the learned potential PET-OMATPES (at r²SCAN's structures) run on ScAlTeO6 [P312, no. 149] finished: MLIP formation energy = -2.608 eV/atom, E − E(mixture or other trial) by ML potential = 22 meV atom⁻¹, residual pressure from a machine-learned potential at the DFT-optimized cell = -0.4 GPa